Simulation summary

formula, system, method, remark, nuclear quadrupole interaction constant C_Q(¹¹⁵In) [MHz]
low-density amorphous InGaZnO4 (5.53 g/cm³), "In atom (bonded to 4 O; 3.39 Å from the defect) at an O vacancy (charge 0; the missing O was bonded to 1 In, 1 Ga and 1 Zn; nearest metals Zn at 2.2 Å, In at 2.2 Å, Ga at 2.6 Å, Zn at 3.2 Å and Zn at 3.3 Å)", LAK on r2SCAN geometries, "such values missed their lab check, which had only other elements; a learned potential made the glass; it may ionize in a larger cell; the sign means little, as η is near 1", -279